Formula & Space group & System & Method & Remark & Result \\
\hline
hexagonal tungsten molybdenum telluride (WMo3Te8) & P-6m2 & neutral Mo_Te defect (site 4 of 4), 36 atoms per supercell & rVV10 & - & average outward relaxation of the first-neighbor shell around the defect -0.150 angstrom; largest displacement of a host atom 0.150 angstrom \\
cubic tantalum carbide (TaC) & F-43m & B_C defect, 1 out of 16 & PET-MAD-S 1.6 (machine-learned potential) & - & substitutional energy 1.24 eV \\
monoclinic K2 Pb1 Si1 Te4 (0 1 0) & C2/m & film thickness 6.3 Å & DFT-PBE & - & electron affinity 3.34 eV \\
NiCuIn & P3m1 & - & DFT-PBE & - & near-Fermi-level density of states (DOS, window half-width ≈ 0.2 eV) 0.515 states/eV per atom; average electron speed at the Fermi level 5.720 10⁵ m/s \\
rhombohedral S1 Sb2 Se1 Te1 & R3m & two-dimensional (2D) nanosheet, 3-layer & DFT (LDA) & doubtful & electron affinity 5.53 eV \\
monoclinic scandium tin oxide (Sc4SnO8) & C2/m & neutral V_O defect (next to 1 Sc and 2 Sn), 26 atoms per supercell & DFT-PBEsol & - & average outward relaxation of the first-neighbor shell around the defect -0.067 angstrom; largest displacement of a host atom 0.291 angstrom \\
rhombohedral Ge1 Sb2 Se4 & R3m & neutral V_Ge defect, 28-atom supercell, referenced to the pure elements & r²SCAN+rVV10 & doubtful: it includes the strain energy of another functional's geometry & formation enthalpy 1.19 eV \\
monoclinic Ni-Al compound NiAl3 (0 1 0) & C2/m & film thickness 4.2 Å & DFT-PBEsol & - & near-Fermi-level density of states (DOS, window half-width ≈ 0.2 eV) 0.483 states/eV per atom \\
rhombohedral scandium niobium carbide (ScNbC2) & R-3m & (11-20) surface, film thickness 6.4 Å & rev-vdW-DF2 & - & vacuum work function 3.62 eV \\
WMo3S8 & Imm2 & Bi substituting for Mo (site 1 of 2), 1 in 6 & r²SCAN+D3(BJ) & - & unit-cell parameter a 3.272 angstrom; length of lattice vector b 24.35 angstrom; c-axis length 5.684 angstrom; ⟨d_NN⟩ (dopant site, 6-fold coordination) 2.611 angstrom; volumetric strain based on volume per atom 5.493 % \\
rhombohedral As1 Ga1 In1 Sb1 (11-20) & R3m & film thickness 6.6 Å & DFT-PBE & - & calculated direct band gap 0.474 eV \\
hexagonal molybdenum nitride (MoN) & P63/mmc & W_Mo defect (site 1 of 2), with 25% tungsten & DFT-PBEsol & - & near-Fermi-level density of states (DOS, window half-width ≈ 0.4 eV) 0.382 states/eV per atom \\
orthorhombic C1 N1 Nb2 & Pmmn & - & DFT-PBE & - & near-Fermi-level density of states (DOS, window half-width ≈ 0.2 eV) 0.413 states/eV per atom \\
trigonal Mo1 Nb1 S2 Se2 & P3m1 & neutral O_i defect, 24-atom supercell at -0.8% (0001) epitaxial strain & DFT-PBE & - & near-Fermi-level density of states (DOS, window half-width ≈ 0.4 eV) 0.235 states/eV per atom \\
Pt2SSe3 & P3m1 & Sb substituting for S, 1 in 4 & PBE+D3(BJ) & - & unit-cell parameter a 3.747 angstrom; c-axis length 9.676 angstrom; ⟨d_NN⟩ (dopant site, 3-fold coordination) 2.650 angstrom; volumetric strain based on volume per atom 2.686 % \\
cubic Sc-Ni compound ScNi3 & Pm-3m & - & TPSS & - & near-Fermi-level density of states (DOS, window half-width ≈ 0.4 eV) 0.818 states/eV per atom; spin polarization near E_F -35.02 %; largest local magnetic moment (spin contribution) 0.244 μB \\